{"compound": "SnSSe", "system": "neutral tin monovacancy (next to 4 S and 2 Se) in a sheet, calculated in a cell of 27 atoms", "method": "DFT (PBEsol)", "remark": "doubtful", "CBM depth below vacuum [eV]": 4.92}